Simulation summary

According to r²SCAN, C14 ZrAl2 in P6_3/mmc, No. 194 has a bulk modulus of 122 GPa.